DFT results

Q: What does DFT (PBEsol) give for rhombohedral KCd₄P₃ (R3̄m, #166) (under biaxial strain of -1.5% in the (0001) plane)?
A: The calculated bandgap is 0.0 eV.

Q: What does r2SCAN+rVV10 give for In2SeS (P-6m2) (+2% biaxial strain in the (0001) plane, other dimensions held)?
A: The electron band mass is 0.13 m₀.